DFT results

Q: What does PBEsol give for a thin film exposing the (100) face of Fe₃Ir (thickness ≈ 8 Å, indexed as {0001} in the underlying hexagonal cell) (remark: doubtful)?
A: The lattice constant a is 4.387 Å, the lattice constant b is 5.029 Å, the mean distance to the nearest neighbour is 2.460 Å and the height between the outermost atoms is 6.053 Å.